DFT results

Mg3Ga2P4 [No. 15], (110) face
functional: r²SCAN+rVV10
surface energy per unit area: 0.83 J m-2

Sc6InS3 [No. 11]
functional: r2SCAN meta-GGA
volume: 20.7 Å3/atom